Calculated properties

[DFT-r2SCAN] Ag1 Au1 Mn1 (No. 107), (110) slab, slab thickness = 7.1 Å: average nearest-neighbour interatomic distance = 2.765 Å, z_max − z_min of the slab's atomic positions = 4.809 Å, shortest interatomic contact = 2.744 Å
[DFT-HSE06] SrYAgSSe2 (Cmcm), (110) surface, 3.9 Å film: average nearest-neighbour interatomic distance = 2.634 Å, z_max − z_min of the slab's atomic positions = 3.811 Å, shortest interatomic contact = 2.573 Å
[DFT-r2SCAN] Ir5 V1 (No. 65), (010) slab, slab thickness = 11.4 Å: average nearest-neighbour interatomic distance = 2.596 Å, z_max − z_min of the slab's atomic positions = 9.282 Å, shortest interatomic contact = 2.536 Å
[DFT-r2SCAN] Al4 La1 Y5 (No. 123), (110) slab, slab thickness = 10.0 Å: average nearest-neighbour interatomic distance = 3.105 Å, z_max − z_min of the slab's atomic positions = 8.034 Å, shortest interatomic contact = 2.998 Å
[DFT-PBEsol] Co4 Ru1 Si5 (No. 123), (110) slab, slab thickness = 8.0 Å: average nearest-neighbour interatomic distance = 2.326 Å, z_max − z_min of the slab's atomic positions = 6.263 Å, shortest interatomic contact = 2.251 Å
[DFT-PBEsol] Ba2 Pd1 Pt1, thin (100)-oriented layer, thickness ≈ 11 Å, indices referred to the ordered cell, Au substituted for the outermost Pd: average nearest-neighbour interatomic distance = 3.017 Å, distance between the outermost atomic planes = 9.602 Å, dNN between a substituted site and the rest of the film = 2.886 Å
[HSE06+D3] AsSeCl (P21/m), sheet, 1 layer: average nearest-neighbour interatomic distance = 2.523 Å, distance between the outermost atomic planes = 3.375 Å, cell parameter a = 3.718 Å, lattice constant b = 6.470 Å
[DFT-PBEsol] LaCrAs2, (11-20) film, about 8 Å thick (on the ordered crystal's own axes), with Y for the outermost La: average nearest-neighbour interatomic distance = 2.607 Å, distance between the outermost atomic planes = 6.154 Å, dNN between a substituted site and the rest of the film = 2.744 Å
[DFT-r2SCAN] Ir2 O6 Y1 (No. 162), (11-20) slab, slab thickness = 10.4 Å (remark: not the ground state): average nearest-neighbour interatomic distance = 1.966 Å, z_max − z_min of the slab's atomic positions = 9.619 Å, shortest interatomic contact = 1.832 Å
[DFT-r2SCAN] Al2 As1 In3 N4 (No. 160), (11-20) slab, slab thickness = 5.3 Å: average nearest-neighbour interatomic distance = 1.991 Å, z_max − z_min of the slab's atomic positions = 4.691 Å, shortest interatomic contact = 1.787 Å
[DFT-r2SCAN] cubic V4GaSe8, (001) slab, slab thickness = 5.0 Å: average nearest-neighbour interatomic distance = 2.417 Å, z_max − z_min of the slab's atomic positions = 2.987 Å, shortest interatomic contact = 2.388 Å
[DFT-PBEsol] Br1 F2 Na1 Sn1 (No. 11), (001) slab, slab thickness = 7.7 Å: average nearest-neighbour interatomic distance = 2.312 Å, z_max − z_min of the slab's atomic positions = 5.573 Å, shortest interatomic contact = 2.098 Å
[DFT-r2SCAN] Ca8 Pd6 Sr1 (No. 148), (11-20) slab, slab thickness = 8.6 Å: average nearest-neighbour interatomic distance = 2.782 Å, z_max − z_min of the slab's atomic positions = 6.852 Å, shortest interatomic contact = 2.644 Å
[DFT-HSE06] S2 Te1 Zn3 (No. 186), (10-10) slab, slab thickness = 6.8 Å: average nearest-neighbour interatomic distance = 2.310 Å, z_max − z_min of the slab's atomic positions = 6.259 Å, shortest interatomic contact = 2.149 Å
[DFT-HSE06] Be1 Hg1 S2 (No. 31), (100) slab, slab thickness = 3.7 Å: average nearest-neighbour interatomic distance = 2.128 Å, z_max − z_min of the slab's atomic positions = 2.323 Å, shortest interatomic contact = 2.009 Å
[DFT-r2SCAN] Cd2Hg3STe4 (Cm), (010) surface, 9.0 Å film: average nearest-neighbour interatomic distance = 2.670 Å, z_max − z_min of the slab's atomic positions = 7.568 Å, shortest interatomic contact = 2.470 Å
[DFT-HSE06] Ag2 Ge1 S1 Te2 (No. 36), (010) slab, slab thickness = 10.9 Å: average nearest-neighbour interatomic distance = 2.464 Å, z_max − z_min of the slab's atomic positions = 8.945 Å, shortest interatomic contact = 2.116 Å
[DFT-r2SCAN] Nb3 Pt2 V3 (No. 155), (10-10) slab, slab thickness = 6.1 Å: average nearest-neighbour interatomic distance = 2.533 Å, z_max − z_min of the slab's atomic positions = 4.842 Å, shortest interatomic contact = 2.431 Å
[DFT-PBEsol] CaZrP2, (11-20) film, about 9 Å thick (on the ordered crystal's own axes), with Mg for the outermost Ca: average nearest-neighbour interatomic distance = 2.582 Å, distance between the outermost atomic planes = 7.807 Å, dNN between a substituted site and the rest of the film = 2.548 Å
[DFT-r2SCAN] Cu1 La1 Ni1 Y1 (No. 38), (010) slab, slab thickness = 5.6 Å: average nearest-neighbour interatomic distance = 2.731 Å, z_max − z_min of the slab's atomic positions = 3.872 Å, shortest interatomic contact = 2.559 Å
[DFT-r2SCAN] Pb2SnS3 (Immm), (001) surface, 18.6 Å film: average nearest-neighbour interatomic distance = 2.838 Å, z_max − z_min of the slab's atomic positions = 16.72 Å, shortest interatomic contact = 2.718 Å
[DFT-r2SCAN] Bi1 Cu1 Zn1 (No. 216), (110) slab, slab thickness = 6.6 Å: average nearest-neighbour interatomic distance = 2.554 Å, z_max − z_min of the slab's atomic positions = 5.027 Å, shortest interatomic contact = 2.426 Å
[DFT-r2SCAN] Ir1 Nb2 Pd1 (No. 123), (110) slab, slab thickness = 7.9 Å: average nearest-neighbour interatomic distance = 2.687 Å, z_max − z_min of the slab's atomic positions = 6.004 Å, shortest interatomic contact = 2.618 Å
[DFT-PBEsol] As1 Li1 Sn1 (No. 166), (10-11) slab, slab thickness = 10.8 Å: average nearest-neighbour interatomic distance = 2.644 Å, z_max − z_min of the slab's atomic positions = 9.245 Å, shortest interatomic contact = 2.580 Å
[DFT-PBEsol] Al1 Mn1 Pt2, thin (110)-oriented layer, approximately 12 Å thick, with Ga on the outermost Al sites: average nearest-neighbour interatomic distance = 2.597 Å, distance between the outermost atomic planes = 10.84 Å, dNN between a substituted site and the rest of the film = 2.580 Å
[DFT-HSE06] Be1 S2 Zn1 (No. 31), (110) slab, slab thickness = 9.7 Å: average nearest-neighbour interatomic distance = 2.099 Å, z_max − z_min of the slab's atomic positions = 8.771 Å, shortest interatomic contact = 1.898 Å
[DFT-r2SCAN] CaRhIrSn2 (P4/nmm), (100) surface, 6.6 Å film: average nearest-neighbour interatomic distance = 2.698 Å, z_max − z_min of the slab's atomic positions = 4.726 Å, shortest interatomic contact = 2.523 Å
[DFT-r2SCAN] Au2 S4 Sn1 Sr1 (No. 23), (100) slab, slab thickness = 6.5 Å: average nearest-neighbour interatomic distance = 2.400 Å, z_max − z_min of the slab's atomic positions = 6.626 Å, shortest interatomic contact = 2.286 Å
[HSE06+D3] InSeF (C2/m), sheet, 1 layer: average nearest-neighbour interatomic distance = 2.275 Å, distance between the outermost atomic planes = 3.490 Å, cell parameter a = 3.899 Å, lattice constant b = 5.849 Å
[DFT-r2SCAN] Ca1 Ir1 Ta1 (No. 129), (100) slab, slab thickness = 11.1 Å: average nearest-neighbour interatomic distance = 2.735 Å, z_max − z_min of the slab's atomic positions = 8.906 Å, shortest interatomic contact = 2.425 Å
[DFT-r2SCAN] Ge2 Sc2 Te5 (No. 8), (010) slab, slab thickness = 11.7 Å: average nearest-neighbour interatomic distance = 2.788 Å, z_max − z_min of the slab's atomic positions = 9.681 Å, shortest interatomic contact = 2.734 Å
[DFT-PBEsol] Al1 Fe3 Sc2 (No. 194), (10-10) slab, slab thickness = 4.3 Å: average nearest-neighbour interatomic distance = 2.398 Å, z_max − z_min of the slab's atomic positions = 3.158 Å, shortest interatomic contact = 2.203 Å